Calculated properties

| crystal | symmetry | system | theory | remark | result |
|---|---|---|---|---|---|
| tetragonal RuRhPt2Al4 | P4mm | neutral aluminum vacancy (V_Al) (next to 6 Al, 4 Pt and 4 Ru), 32 atoms per supercell, pure elements as reference | DFT-HSE06 | doubtful: it includes the strain energy of another functional's geometry | E_form 3.59 eV |
| orthorhombic In3GaN2As2 | Amm2 | substitutional silicon on the gallium site (Si_Ga), 1 of 4 replaced | DFT (LDA) | - | DOS near EF (about ±0.4 eV) 0.107 states/eV per atom |
| hexagonal MgLa3AlS7 | P6_3 | substitutional antimony on the sulfur site (Sb_S) (site 3 of 3), 1 of 14 replaced | mBEEF | - | total spin magnetic moment of the cell 0.999 μB; maximum atom-resolved spin moment 0.263 μB |
| orthorhombic RbKPtTe2 | Imm2 | substitutional sodium on the rubidium site (Na_Rb), 1 of 8 replaced | GW (G₀W₀@r²SCAN) | - | computed widest DOS gap near the Fermi level EF 1.734 eV; computed highest occupied to lowest unoccupied eigenvalue gap 1.734 eV |
| orthorhombic Pt3Au | Cmmm | - | DFT-r2SCAN | - | unit cell dimension a 5.626 Å; b lattice parameter 8.023 Å; unit cell dimension c 2.804 Å |
| (100) tetragonal CaZrIr2Al surface | I-4m2 | 6.3-Å-thick slab | DFT-PBEsol | - | E_vac − EF 3.80 eV |
| hexagonal ditungsten trinitride | - | substitutional sulfur on the nitrogen site (S_N) (3-fold site), 1 of 24 replaced | rVV10 | - | DOS near EF (about ±0.4 eV) 0.366 states/eV per atom |
| ordered Zr0.5Ti0.5I2 | - | neutral iodine vacancy (V_I) (site 2 of 4) in a sheet, 36-atom supercell | r²SCAN+D3(BJ)-ATM | - | total spin magnetic moment of the cell 1 μB; maximum atom-resolved spin moment 1.099 μB |
| cubic Ba2AuP | Fm-3m | - | DFT-HSE06 | - | electron band mass 0.16 m0 |
| IrCu2Al4 | Cmmm | - | DFT (LDA) | - | DOS near EF (about ±0.4 eV) 0.228 states/eV per atom |
| rhombohedral Y2BiTe | R-3m | substitutional selenium on the tellurium site (Se_Te), 1 of 7 replaced | DFT-r2SCAN | - | unit cell dimension a 4.403 Å; unit cell dimension c 21.49 Å; average distance from the impurity site to the 6 nearest atoms 2.976 Å; volumetric strain based on volume per atom -1.377 % |
| monoclinic ZnCd4Se2S3 | C2 | - | Stillinger-Weber (force field) | - | transverse elastic wave velocity in the polycrystal 2.688 km/s; θD from the mean sound velocity 304.3 K |